- Ga₄As₂BiP (space group I4̄, No. 82): r2SCAN meta-GGA E_form -0.31 eV per atom
- AlNaSi (space group P4/nmm, No. 129): WC E_form -0.11 eV per atom
- Cs3RbCl4 (space group Cmmm): DFT-LDA (remark: doubtful: it includes the strain energy of another functional's geometry) E_form -2.15 eV per atom
- InNi₂Ba₂ (space group R3̄m, No. 166): DFT (PBEsol) E_form -0.16 eV per atom
- Zn₃La₂Ca (space group P4/mmm, No. 123): N12 E_form -0.24 eV per atom
- TaMoC2 (space group P-6): SOGGA E_form 0.00 eV per atom
- AlInP2 (space group Cm): DFT-LDA E_form -0.39 eV per atom
- MoTiSi₄ (space group F222, No. 22): BEEF-vdW E_form -0.48 eV per atom
- LaCaNaBr₆ (space group P3, No. 143): HSE06 hybrid DFT E_form -2.13 eV per atom
- Si3Ge2Sn (space group Imm2): DFT-LDA E_form 0.08 eV per atom
- CuRhScSi (space group F4̄3m, No. 216): r2SCAN meta-GGA E_form -0.64 eV per atom
- CdBeGe₂As₄ (space group I4̄, No. 82): SevenNet-0 (machine-learned potential) E_form -0.13 eV per atom
- Sr2IrRuFe2Pb4 (space group C222): PET-OMat-S (machine-learned potential) E_form 0.16 eV per atom
- Pt₂Fe (space group Immm, No. 71): MACE-MPA-0 (machine-learned potential) E_form -0.20 eV per atom
- B5P3AsSb (space group R3m): DFT-LDA (remark: doubtful: it includes the strain energy of another functional's geometry) E_form -0.11 eV per atom
- WHf₂N (space group Immm, No. 71): HSE06 hybrid DFT E_form -0.56 eV per atom
- hafnium tungstate (HfW₂O₈) (space group P3̄m1, No. 164): rVV10 (remark: doubtful: it relaxed to a cell whose proportions differ from the given one's by over 8%) E_form -2.65 eV per atom
- boron monoselenide (BSe) (space group Fmm2, No. 42): r2SCAN+rVV10 E_form -0.20 eV per atom
- Ti₃Te₄ (space group R3̄m, No. 166): rVV10 E_form -0.45 eV per atom
- ScSH (space group P-6m2): RPA@r2SCAN E_form -1.59 eV per atom
- YFeSi (space group P4/nmm): DFT-LDA E_form -0.75 eV per atom
- TiW₄Ta₂ (space group R3̄m, No. 166): DFT (PBEsol) E_form -0.05 eV per atom
- InGa5Sb6 (space group R3): PET-OMAD-S (machine-learned potential) E_form -0.11 eV per atom
- CuPt₂Y₂ (space group Immm, No. 71): r2SCAN meta-GGA E_form -1.04 eV per atom
- VCs₂OF₅ (space group I4mm, No. 107): vdW-DF-cx E_form -3.09 eV per atom
- MoRh2Al (space group P4/mmm): r2SCAN meta-GGA E_form -0.66 eV per atom
- ThNa₂Sb₂ (space group P3̄m1, No. 164): PET-OMat-S (machine-learned potential) E_form -0.61 eV per atom
- A15 PbV₃ (space group Pm3̄n, No. 223): rVV10 E_form 0.31 eV per atom
- Ba2ZnSeO6 (space group Fm-3m): DFT (PBEsol) E_form -1.85 eV per atom
- Cu₃Rh₂ (space group I4/mmm, No. 139): DFT-LDA (remark: doubtful: it includes the strain energy of another functional's geometry) E_form 0.14 eV per atom
- Ir₄LaSr (space group F4̄3m, No. 216): DFT (PBEsol) E_form -0.46 eV per atom
- InCu₂ (space group Fd3̄m, No. 227): HSE06 hybrid DFT (remark: doubtful: it includes the strain energy of another functional's geometry) E_form -0.05 eV per atom [experiment: InCu2 (η, P63/mmc): formation enthalpy -24 kJ/mol]